DFT results

Crystal; Space group; Case; Theory; Remark; Result; experimental value
TiAg2BeSe4; I-4, no. 82; -; CAM-B3LYP; -; average volume per atom 23.8 Å^3/atom; -
Mo2WTaP4; Amm2, no. 38; -; PBEsol; -; heat of formation -0.77 eV atom⁻¹; -
ZrSrP2O8; C2/m, no. 12; -; HISS; -; theoretical electronic band gap 6.86 eV; -
ZnPdRhGe; P4mm, no. 99; -; LDA; -; "DOS within ~0.2 eV of EF 0.492 states/eV per atom; Fermi velocity averaged over the Fermi surface 3.951 10⁵ m/s"; -
Al2GaB2Sb5; R3m, no. 160; -1% [0001] uniaxial strain; PBEsol; -; lowest Γ-point phonon frequency excluding acoustic modes (imaginary reported as negative) 34.94 cm^-1; -
IrTi3Ta2; R-3m, no. 166; -; r²SCAN; -; average volume per atom 16.6 Å^3/atom; -
AlInSSe; Pm, no. 6; -; PET-MAD-S 1.6+D3(BJ) (machine-learned potential); -; average volume per atom 25.5 Å^3/atom; -
B2 RhMn; -; ε_biax = +2.4% in the (110) plane; r2SCAN+rVV10; -; "DOS within ~0.2 eV of EF 0.919 states/eV per atom; Fermi velocity averaged over the Fermi surface 3.737 10⁵ m/s; spin polarization around the Fermi energy 63.16 %; highest spin moment of any atom 3.758 μ_B; energy relative to the unstrained structure 15.78 meV per atom; mean in-plane stress (negative in compression) 6.993 GPa"; unstrained RhMn (tetragonal CuAu (L1_0) type, P4/mmm): ordered moment = 2.3 μB (for Mn, 77 K, neutron diffraction)
Ca4Nb2Se9; P63/m; -; PBEsol; without LO-TO splitting; ω_max(Γ) 279 cm^-1; -
InSn3O; Pm-3m, no. 221; -; r²SCAN; -; lowest Γ-point phonon frequency excluding acoustic modes (imaginary reported as negative) -211.4 cm^-1; -
Al5CuNi2; Pm, no. 6; -; BEEF-vdW; -; average volume per atom 13.7 Å^3/atom; -
Mg4Pt3AuGa2; C2; +3% biaxial strain in the (001) plane; PET-OMAD-S (machine-learned potential); without LO-TO splitting; ω_max(Γ) 279 cm^-1; -